{"compound": "Al replacing Si at the coincidence-lattice interface between Si-terminated CoSi2(111) and N-terminated TaN(0001) in the WC structure", "system": "one solute per 0.86 nm² of interface, lattice-matched at 7:12 surface cells with a 10.9° twist, mismatch strain of -2.2% and -2.2% taken up by TaN", "method": "RPBE", "remark": "not checked against measurements; an idealized interface, with no sites tried inside the TaN; a lower structure may exist; the clean interface may be only metastable", "E_seg,min (from a substitutional site in bulk CoSi2, negative if bound) [eV]": -0.80}
{"compound": "zincblende AlAs", "space_group": "F-43m", "system": "interstitial H atom neighboring a missing Al atom (H_i–v_Al), charge 0, C3v symmetry, local vibrational mode: the highest of 2, mainly a stretch of As-H", "method": "r²SCAN", "remark": "the ground state's spin is unsure", "fractional contribution of the defect's hydrogen atom to the kinetic energy of the mode": 0.99, "angle of the mode eigenvector to a ⟨111⟩ axis at the defect's hydrogen atom [deg]": 0}
{"compound": "gaseous FeH(CO)2", "system": "name: dicarbonylhydridoiron", "method": "binary-encounter-Bethe (BEB) theory on G0W0 levels//ωB97X-D3(BJ)", "remark": "not checked against measurements; a ground state's spin is unsure", "peak electron-impact total ionization cross section (TICS) [Å²]": 10.5, "peak position of the electron-impact ionization cross section [eV]": 96}
{"compound": "β-Si3N4(0001) with 6.0 NH2 and 6.0 NH per nm²", "system": "band of the wag of NH2 bonded to Hf (mixed with the torsion of NH2 bonded to Hf; 3 modes per cell) at the reacting site after the step N-HfCl(NH2)2* + NH3 → N-Hf(NH2)3* + HCl (earlier: HfCl4 binds at N-H and loses Cl as HCl, then NH3 replaces the grafted group's Cl with NH2, releasing HCl (twice)), 1.5 nm² cell", "method": "r2SCAN+rVV10", "remark": "the product may have lower forms; less sure, as it couples to atoms that were held", "contribution of the assigned motion to the band [%]": 41}
{"compound": "Nb adatom on Mo(110)", "system": "no reaction with the surface", "method": "r2SCAN+rVV10", "remark": "this method missed its lab check", "adsorption energy relative to the isolated gas-phase atom (positive = exothermic) [eV]": 6.01}
{"compound": "Pt(MeCp)Me3 adsorbed on hydroxylated monoclinic HfO2(001), with 7.6 bridging OH per nm²", "system": "not dissociated, surface concentration 0.95E14 cm-2", "method": "rev-vdW-DF2//r2SCAN+rVV10", "remark": "not checked against measurements", "adsorption energy (negative if bound) [eV]": -0.66}
{"compound": "amorphous indium zinc oxide with an atomic In:Zn ratio of 1:2", "system": "Zn atom (bonded to 4 O; to 5 O without the defect; 3.44 Å from the defect) at interstitial H (charge -1; as a hydroxyl; nearest metals Zn at 2.4 Å, Zn at 2.4 Å, In at 2.6 Å, In at 2.7 Å and Zn at 2.7 Å)", "method": "LAK on r2SCAN geometries", "remark": "such values missed their lab check; a learned potential made the glass; it may ionize in a larger cell; metals trap two of the electrons, and in HSE06 such forms are almost never as stable as charge +1; includes a lasting rearrangement of the glass", "⁶⁷Zn quadrupolar coupling constant C_Q [MHz]": -17.1}
{"compound": "Rh(CH2CHCH2)3 adsorbed on Rh(111) with an N precoverage of 3.8 nm⁻²", "system": "slab cell with a surface area of 1.57 nm²", "method": "r2SCAN+rVV10//rev-vdW-DF2", "remark": "the same calculation in rev-vdW-DF2 missed its lab check on clean surfaces; the slab's lower magnetic state isn't used", "adsorption energy E_ads (negative = bound) [eV]": -1.83}
{"compound": "amorphous In-Ga-Zn oxide (In:Ga:Zn = 3:2:1)", "system": "O atom (bonded to 2 In and 1 Ga; to 2 In and 2 Ga without the defect; 3.34 Å from the defect) at an O vacancy (charge +2; the missing O was bonded to 3 In; nearest metals In at 2.0 Å, In at 2.3 Å, In at 2.4 Å, Ga at 3.1 Å and Ga at 3.4 Å)", "method": "r²SCAN", "remark": "not checked against measurements; a learned potential made the glass; without the cell's charged background, about 0.2 eV higher per unit of positive charge; with the core hole its sign may differ", "initial-state O 1s binding energy relative to the average for oxygen in the defect-free film [eV]": 0.03, "initial-state O 1s core-level binding energy shift relative to the same atom in the defect-free structure [eV]": -0.09}
{"compound": "V_O near the a-SiO2/β-Ga2O3(-201) interface", "system": "1.0 Å into the β-Ga2O3 from interface 1, at a site bonded to 3 Ga + 1 Si", "method": "HISS", "remark": "one site in one model; not converged with the cell's size; the same calculation in HSE06 missed its lab check", "U_eff (q = +1) [eV]": -0.47}
{"compound": "zincblende InSb", "space_group": "F-43m", "system": "interstitial Ag atom (Ag_i), Δμi = 0 for all elements, relative to the elemental phases", "method": "HSE06", "remark": "an unsure finite-size correction; a lower state may be missing; not checked against measurements", "defect formation enthalpy with the Fermi energy at midgap [eV]": 0.68, "stable charge state q at midgap EF [e]": 1, "formation energy E_f of the defect with charge +1 for a Fermi level at the top of the valence band [eV]": 0.50}
{"compound": "amorphous In2O3", "system": "In atom (bonded to 6 O; 3.68 Å from the defect) at an O vacancy (charge +2; the missing O was bonded to 3 In; nearest metals In at 2.2 Å, In at 2.4 Å, In at 2.6 Å, In at 3.0 Å and In at 3.4 Å)", "method": "HSE06 on r2SCAN geometries", "remark": "such values missed their lab check, which had only other elements; a learned potential made the glass", "indium-115 quadrupolar coupling C_Q [MHz]": -398}
{"compound": "single vanadium adatom on a bare MgO(100) surface", "method": "rev-vdW-DF2", "remark": "the same calculation in r2SCAN+rVV10 missed its lab check on metal adatoms; functionals disagree on its spin", "energy change on adsorbing an isolated atom on the surface (negative if bound) [eV]": -1.320}
{"compound": "sapphire (Al2O3)", "system": "Mg at the Al position neighboring F at the O position (Mg_Al–F_O), charge state -1, total spin 1/2, approximate point group C1", "method": "HSE06", "remark": "this charge is never the stable one", "N↑ − N↓ summed over all Al atoms [electrons]": 0.45, "N↑ − N↓ summed over all F atoms [electrons]": 0.16, "N↑ − N↓ summed over all Mg atoms [electrons]": 0.05, "N↑ − N↓ summed over all O atoms [electrons]": 0.34}
{"compound": "C", "space_group": "Fd-3m", "system": "interstitial H atom neighboring a C self-interstitial (H_i–C_i), charge 0, Cs symmetry, local vibrational mode: the highest of 7, mainly a stretch of C-H", "method": "HSE06 at r2SCAN's lattice", "vibrational frequency in the harmonic approximation [cm⁻¹]": 3822}
{"compound": "gas-phase ligand transfer PtH(CH3)(1,5-cod) + BH3 → PtH2(1,5-cod) + BH2CH3", "system": "cod: 1,5-cyclooctadiene", "method": "ωB97M-V//ωB97X-D3(BJ)", "transmission coefficient κ (Eckart tunneling, highest TS, 100 °C)": 1, "transmission coefficient κ (Eckart tunneling, highest TS, 200 °C)": 1, "transmission coefficient κ (Eckart tunneling, highest TS, 300 °C)": 1, "transmission coefficient κ (Eckart tunneling, highest TS, 400 °C)": 1}
{"compound": "OH⁻-induced Si–Si cleavage of Si(OH)3-SiH2F in water (cluster model for Si)", "system": "3 additional explicit water molecules, 1 M etchant, associative mechanism", "method": "DLPNO-CCSD(T)/CBS//B3LYP-D4 plus ωB97M-V/SMD solvation", "remark": "this method missed its lab check; the change with temperature is unreliable", "log10 of the Eyring rate constant per bond (s⁻¹) at 80 °C and 1 M etchant": 5.0}
{"compound": "Ta2AlC", "space_group": "P63/mmc", "system": "F migration by the interstitial mechanism", "method": "r2SCAN+rVV10 on rescaled r2SCAN geometries", "remark": "not checked against measurements", "migration barrier for 3D diffusion without ZPE correction [eV]": 8.16, "migration energy Em for three-dimensional diffusion including r2SCAN ZPE [eV]": 8.19}
{"compound": "Zn_Hf near the a-HfO2/a-InGa3Zn2O8 interface", "system": "a-HfO2, 1.3 Å from interface 2, 6-fold O-coordinated site, EF = VBM of a-InGa3Zn2O8, μ referenced to hcp Zn and hcp Hf", "method": "HISS", "remark": "one site in one model; not converged with the cell's size; a hybrid's energy for a metal is a doubtful reference; not checked against measurements", "formation energy of the defect with charge q = +2 [eV]": 5.99, "formation energy of the defect with charge q = -2 [eV]": 13.86}
{"compound": "bare Si0.5Ge0.5(100), with buckled dimers (p(2×2))", "system": "O atom (in O3Ru; bonded to Ru, and to Si of the surface) of reacted RuO4 (split into ORu (on Ge and Si), 2 × O (on Ge and Si) and O (on Si)), coverage 0.82 per nm²", "method": "r2SCAN ΔSCF on r2SCAN+rVV10 geometries", "remark": "its lab check passed, but had no case like this; one random arrangement of the alloy; other products may be lower", "O 1s binding energy (referenced to the vacuum level of the adsorbate-free surface, calibrated to one measured line) [eV]": 534.14}
{"compound": "bare Ru(0001) substrate", "system": "ordered monolayer of the thiol C6HF5S (R-SH → RS* + ½ H2, R = pentafluorophenyl)", "method": "rev-vdW-DF2", "remark": "this kind of calculation missed its lab check; at one density or more, a ring has leant over, and binds through its carbons", "most stable coverage by energy per molecule (among 2.65, 3.17 and 3.97) [molecules/nm²]": 2.65}
{"compound": "atomic H adsorbed on Ru/Si-terminated CsCl-type RuSi(110) precovered with 16.5 Ru per nm²", "system": "slab cell with a surface area of 0.97 nm²", "method": "rev-vdW-DF2", "remark": "the program warned about an electronic state", "q_Bader(ads) [e]": -0.23, "adsorption-induced work function change [eV]": -0.02, "highest harmonic vibrational frequency of the adsorbate [cm⁻¹]": 1308}
{"compound": "amorphous In-Ga-Zn oxide (In:Ga:Zn = 10:1:1)", "system": "O atom (bonded to 3 In; 3.73 Å from the defect) at an O vacancy (charge +2; the missing O was bonded to 3 In and 1 Ga; nearest metals Ga at 2.0 Å, In at 2.3 Å, In at 2.4 Å, In at 2.9 Å and In at 3.5 Å)", "method": "HSE06 on r2SCAN geometries", "remark": "such values missed their lab check; a learned potential made the glass; includes a lasting rearrangement of the glass", "C_Q(¹⁷O) [MHz]": 5.54}
{"compound": "α-cristobalite SiO2(101) with a single-silanol density of 4.9 nm⁻²", "system": "reaction B-O-H* + InMe3 → B-O-InMe2* + CH4 (next cycle's ligand exchange; following O-H* + BCl3 → O-BCl2* + HCl and then O-BCl2* + H2O → O-BCl(OH)* + HCl and then O-BCl(OH)* + H2O → O-B(OH)2* + HCl; the grafted B is bonded to one O of the surface), A_cell = 1.63 nm²", "method": "HSE06-D3(BJ)//r2SCAN+rVV10", "remark": "other bonds change too", "calculated E_LUMO − E_HOMO of the thin slab after the step (surface states counted, any volatile product removed) [eV]": 6.04, "E_HOMO − E_vac of the slab after the reaction step with any gaseous product removed [eV]": -7.32, "post-reaction slab LUMO (vs. vacuum, any volatile product removed) [eV]": -1.29}